formula; system; method; remark; log10 of the uptake rate on W(110) over that on Si3N4 (250 °C); log10 of the uptake rate on W(110) over that on Si3N4 (400 °C)
W(110) (bare) against a-Si3N4 terminated by NH2 at 4.3 per nm² and NH at 4.3 per nm²; "initial uptake of MoCl5 after the inhibitor pyrrole (100 Pa; a layer with a one-molecule gap in each cell wherever it stays), p_precursor = 10 Pa"; transition-state theory on rev-vdW-DF2//r²SCAN+rVV10 (no better than guessing on published processes); "this method missed its lab check on sticking probabilities; first steps on ideal surfaces, not a film's selectivity; one patch of a glass that a learned potential made; the slab has a lower form; this approach missed its lab check on selectivity; uptake on Si3N4 is rough; uptake on W(110) is rough"; 0.0; 0.5